Q: What does TASK give for a vacant O site with 2 N occupying 2 adjacent O sites, near the amorphous HfO2/amorphous In2O3 interface (at a depth of 6.5 Å in amorphous In2O3 from interface 1) (remark: one site in one model; shallow levels aren't counted; involves a charge at which two N have bonded as N2 or its anion; the defect moves or rebonds away from this site; includes a wider rearrangement of the stack)?
A: The lowest-formation-energy charge state with the Fermi level at the valence band edge of amorphous In2O3 is 6 e and the equilibrium defect charge in the n-type limit, EF = EC of amorphous In2O3 is 4 e.